Simulation summary

Within GFN1-xTB (tight binding), ordered Sn<sub>0.375</sub>Si<sub>0.625</sub> (space group P-43m) is found to have a volume per atom of 26 Å³/atom.